Computed values

At the r2SCAN+rVV10 level, Z-phase NbCrN shows a density of 7.84 g/cc, a formation energy ΔE$_{cp}$ relative to the most competing phases of 63 meV atom⁻¹, a cohesive energy (E$_{coh}$) of 5.98 eV/atom and an electronic DOS g(E$_F$) of 0.39 per eV per atom. At the DFT (r2SCAN) level, Bi$_2$YLi$_3$ in P-3m1, trigonal shows a density of 6.42 g/cc and a formation energy ΔE$_{cp}$ relative to the most competing phases of -19 meV atom⁻¹. According to DFT (r2SCAN), NbNaSeS in P3m1, trigonal has a density of 4.90 g/cc, a formation energy ΔE$_{cp}$ relative to the most competing phases of 31 meV atom⁻¹ and a cohesive energy (E$_{coh}$) of 4.53 eV/atom. At the DFT (r2SCAN) level, ordered Ba$_{0.75}$Sr$_{0.25}$ in P6$_3$/mmc, hexagonal shows a density of 3.23 g/cc.